First-principles data

KTaSiO5 (P-3m1) by r2SCAN meta-GGA -> formation energy -2.9 eV/atom